First-principles data

- aminated m-HfO2(001) (3.8 μ-NH2 and 3.8 μ-OH per nm²), reaction MoOCl4 → MoOCl3* + Cl*, simulation cell cross-section 1.06 nm²: rev-vdW-DF2//r²SCAN+rVV10 (remark: not checked against measurements; the slab has a lower form) reaction energy (from the separated reactants to the adsorbed products) -1.29 eV
- O-covered TiN(111) (1 ML O in the sites the next N layer would occupy), 1/3 of the O carrying H, reaction O-H* + Zr(NMe2)4 → O-Zr(NMe2)3* + HNMe2 (with further changes of bonds; Zr(NMe2)4 = tetrakis(dimethylamido)zirconium), simulation cell cross-section 0.93 nm²: rev-vdW-DF2//r²SCAN+rVV10 (remark: not checked against measurements; other bonds change too; the gaseous product is hardly bound there) reaction energy (from the separated reactants to the adsorbed products) -2.92 eV
- (110)-oriented Mo with a (2×1) superstructure of O in threefold hollows (one O per two surface Mo atoms), reaction Ru(tmm)(CO)3 → RuC6H6O2* + CO* (Ru(tmm)(CO)3 = tricarbonyl(trimethylenemethane)ruthenium) at a full inhibitor layer of aniline (bound by aniline → C6H6N* + ½ H2; 3.9 per nm²), simulation cell cross-section 1.82 nm²: optB88-vdW//r²SCAN+rVV10 (remark: not checked against measurements; the inhibitors move aside, over an unknown barrier) reaction energy (from the separated reactants to the adsorbed products) 1.60 eV
- bare Cu(111), reaction C6H9* + H2 → BuCCH + H* at a full inhibitor layer of 1-hexyne (bound by BuCCH → C6H9* + ½ H2; 6.1 per nm²), 1.48 nm² cell: r²SCAN+rVV10 (remark: this method missed its lab check on layers' densities and losses) reaction energy (from the separated reactants to the adsorbed products) -0.45 eV, reaction energy (from the separated reactants to the separated products) 1.37 eV, reaction energy (from the separated reactants to the separated products, with the surface annealed) 1.10 eV, desorption energy of the gaseous product 1.82 eV
- β-Si3N4(0001) with mixed OH/NH termination (6.0 and 6.0 groups per nm², respectively), reaction N-H* + Ru(C6H6)(chd) → N-Ru(C6H6)(chd·H)* (Ru(C6H6)(chd) = (benzene)(1,3-cyclohexadiene)ruthenium), simulation cell cross-section 1.50 nm²: HSE06-D3(BJ)//r²SCAN+rVV10 (remark: not checked against measurements; other bonds change too; the path runs on past a lower product; the slab has a lower form) reaction energy (from the separated reactants to the adsorbed products) 1.83 eV
- NH2/H-terminated Si(100)-(2×1) (one of each per dimer, all NH2 on the same side of the dimer row), reaction Si-H* + Hf(MeCp)2Me(OMe) → Si-Hf(MeCp)2(OMe)* + CH4 (Hf(MeCp)2Me(OMe) = methoxo(methyl)bis(methylcyclopentadienyl)hafnium), simulation cell cross-section 1.18 nm²: r²SCAN+rVV10 (remark: not checked against measurements) reaction energy (from the separated reactants to the separated products) -0.70 eV, reaction energy (from the separated reactants to the separated products, with the surface annealed) -0.88 eV
- α-cristobalite SiO2(101) with 4.9 single silanols per nm², reaction O-H* + Hf(MeCp)2Me(OMe) → O-Hf(MeCp)2(OMe)* + CH4 (Hf(MeCp)2Me(OMe) = methoxo(methyl)bis(methylcyclopentadienyl)hafnium), 1.63 nm² cell: rev-vdW-DF2//r²SCAN+rVV10 (remark: not checked against measurements) reaction energy (from the separated reactants to the separated products) -2.27 eV
- clean (110) facet of W, reaction AlMe3 → C3H8Al* + H* (by C-H scission; AlMe3 = trimethylaluminium) at a full inhibitor layer of butanethiol (bound by BuSH → C4H9S* + ½ H2; 6.1 per nm²), simulation cell cross-section 1.48 nm²: optB88-vdW//r²SCAN+rVV10 (remark: not checked against measurements; the inhibitors move aside, over an unknown barrier) reaction energy (from the separated reactants to the adsorbed products) 1.33 eV
- clean (0001) facet of Ru, reaction [C2H5S2]* + Ru(tmm)(CO)3 → [C2H5S2]Ru(tmm)(CO)2* + CO (Ru(tmm)(CO)3 = tricarbonyl(trimethylenemethane)ruthenium) at a full inhibitor layer of 1,2-ethanedithiol (bound by ethanedithiol → C2H5S2* + ½ H2; 3.2 per nm²), simulation cell cross-section 1.57 nm²: rev-vdW-DF2//r²SCAN+rVV10 (remark: not checked against measurements) reaction energy (from the separated reactants to the separated products) 0.82 eV